Computed values

Formula, Space group, Case, Functional, Remark, Result
monoclinic hafnium oxide, P21/c, "Zr-on-Hf substitution (ZrHf), spin-polarized, total moment 0 μB at charge state 0 and 1 μB at charge state -1", DD-r²SCAN, such values missed their lab check, "vertical excitation energy from the defect level to the CBM, initial charge state -1 1.45 eV"
α-quartz silica, -, "Cr-on-Si substitution (CrSi), net spin moment: 3 μB for charge -1, 4 μB for charge -2, metastable defect configuration for charge -2", r2SCAN, one charge would lose its carrier to a band; such energies were too low in their lab check, "vertical excitation energy from the defect level to the CBM, initial charge state -2 1.40 eV; vertical PL energy, valence band hole captured by the defect at q = -2 5.21 eV"
InGaZnO4, P2/m, "Sn on In's site next to a vacancy of O, with its cations ordered, on the In site with 6 O neighbours at a mean 2.19 Å and the O site with 3 In + 1 Zn neighbours at a mean 2.12 Å, net spin 1 μB at charge +2 and 0 μB at charge +1", r2SCAN, one charge is never the lowest (negative U); the pair isn't bound at some charges; such energies were too low in their lab check, "vertical excitation energy from the defect level to the CBM, initial charge state +1 1.70 eV; vertical PL energy, valence band hole captured by the defect at q = +1 0.09 eV"
β-silicon nitride, -, "Ge-on-N substitution (GeN), on N bonded to 3 Si at 1.74 Å on average, magnetization 1 μB per cell at charge -2 and 0 μB per cell at charge -3", DD-r²SCAN, it has rearranged away from the named sites; one charge is never the lowest (negative U); such values missed their lab check, "vertical excitation energy from the defect level to the CBM, initial charge state -3 2.90 eV; vertical PL energy, valence band hole captured by the defect at q = -3 4.05 eV"